Simulation summary

isolated Bi adatom at the A step of stepped Rh(111) (square microfacet) / transition-state theory on PBEsol (remark: the same calculation in r2SCAN+rVV10 missed its lab check on barriers) / rate per path of descending the step by a hop (25 °C) 950 s⁻¹ / rate per path of descending the step by a hop (100 °C) 65000 s⁻¹ / rate per path of descending the step by a hop (250 °C) 8e+06 s⁻¹ / rate per path of descending the step by a hop (400 °C) 1.1e+08 s⁻¹